sodium gallate (Pna21); r²SCAN+rVV10; κ_ph,a (300 K, r2SCAN BTE): 7.85 W m-1 K-1; r2SCAN lattice thermal conductivity κ_L in the b direction at 300 K from the phonon Boltzmann equation: 10.89 W m-1 K-1; κ_ph ∥ c (300 K, BTE, r2SCAN): 9.61 W m-1 K-1; phonon mean-free-path at a normalised accumulated thermal conductivity of 0.5 at 300 K (Peierls–Boltzmann equation, r²SCAN): 46.6 nm; isotope-pure κ_ph at T = 300 K, averaged over directions (BTE, r2SCAN): 9.51 W m-1 K-1; four-phonon (4ph) share of scattering among the phonons responsible for heat transport at 300 K from the Peierls–Boltzmann equation in r2SCAN: 8.5 %
In4Sc2O9 (P-3c1); r²SCAN; κ_ph,a (300 K, r2SCAN BTE): 10.42 W m-1 K-1; r2SCAN lattice thermal conductivity κ_L in the b direction at 300 K from the phonon Boltzmann equation: 10.42 W m-1 K-1; κ_ph ∥ c (300 K, BTE, r2SCAN): 10.38 W m-1 K-1; phonon mean-free-path at a normalised accumulated thermal conductivity of 0.5 at 300 K (Peierls–Boltzmann equation, r²SCAN): 116.5 nm; isotope-pure κ_ph at T = 300 K, averaged over directions (BTE, r2SCAN): 10.46 W m-1 K-1; four-phonon (4ph) share of scattering among the phonons responsible for heat transport at 300 K from the Peierls–Boltzmann equation in r2SCAN: 4.4 %